Calculated properties

Formula; Space group; System; Theory; Remark; ΔEf [eV]
Pd2Sc3; R-3; neutral missing palladium atom, supercell of 30 atoms, under scandium-rich conditions; hybrid DFT (HSE06); doubtful: it includes the strain energy of another functional's geometry; 0.41
GaFeMn2C; P4/mmm; neutral iron-on-gallium antisite defect, 30-atom supercell, elemental reference states; MACE-MPA-0 (machine-learned potential); -; 1.12
In6GaAlN8; Cm; neutral In vacancy (site 6 of 6), 32-atom cell, from the pure elements; DFT-PBEsol; -; 6.44
Ag5Al3; Cm; neutral Ag vacancy (site 1 of 4), 32-atom cell, Ag-rich; SG4; doubtful: it includes the strain energy of another functional's geometry; 0.91